Simulation summary

rhombohedral antimony, -0.5% biaxial strain in the (11-20) plane
functional: r2SCAN+D3(BJ)-ATM
energy relative to the unstrained cell: 0.374 meV/atom
mean in-plane stress, positive in tension: -0.384 GPa

Sr₄NiPtCu₂P₄ in Imm2, +2% biaxial strain in the (001) plane, other dimensions held
functional: r2SCAN meta-GGA
energy relative to the unstrained cell: 9.045 meV/atom
mean in-plane stress, positive in tension: 3.384 GPa

TaW₂B₆ in R-3m, -1.5% uniaxial strain along [11-20], other dimensions held
functional: PET-OMAD-S (machine-learned potential)
energy relative to the unstrained cell: 3.752 meV/atom
uniaxial stress, positive in tension: -9.108 GPa

CdZn₄S₂Te₃ in R3m, +0.8% biaxial strain in the (10-10) plane
functional: r2SCAN meta-GGA
energy relative to the unstrained cell: 1.018 meV/atom
mean in-plane stress, positive in tension: 0.776 GPa

BaSrCa₂P₂O in I4mm, +0.5% uniaxial strain along [001]
functional: DFT-LDA
energy relative to the unstrained cell: 0.143 meV/atom
uniaxial stress, positive in tension: 0.464 GPa

HgInPTe in R3m, +1.5% biaxial strain in the (10-10) plane
functional: HSE12s
energy relative to the unstrained cell: 4.091 meV/atom
mean in-plane stress, positive in tension: 1.440 GPa

Bi2Se2IBr in Pm, +0.8% uniaxial strain along [001]
functional: MACE-MPA-0+D3(BJ) (machine-learned potential)
energy relative to the unstrained cell: 0.196 meV/atom
uniaxial stress, positive in tension: 0.244 GPa

SnSi₇ in Amm2, +0.75% uniaxial strain along [001]
functional: GGA-PBEsol
energy relative to the unstrained cell: 0.393 meV/atom
uniaxial stress, positive in tension: 0.776 GPa

KRbIn₂As₂O in Cm, +2.25% shear strain between [010] and [100]
functional: WC
energy relative to the unstrained cell: 0.777 meV/atom
shear stress: 0.406 GPa

rhombohedral BaTiO3 in R3m, +3% biaxial strain in the (10-10) plane, other dimensions held
functional: rigid-ion Morse (force field)
remark: doubtful
energy relative to the unstrained cell: 26.16 meV/atom
mean in-plane stress, positive in tension: 10.15 GPa

tetragonal rutile tin dioxide, +1% biaxial strain in the (100) plane
functional: rigid-ion Morse (force field)
energy relative to the unstrained cell: 2.386 meV/atom
mean in-plane stress, positive in tension: 3.167 GPa

ZrSn₂S₃Se₃ in P3m1, +1.5% uniaxial strain along [11-20], other dimensions held
functional: PET-MAD-S 1.6+D3(BJ) (machine-learned potential)
energy relative to the unstrained cell: 1.869 meV/atom
uniaxial stress, positive in tension: 1.678 GPa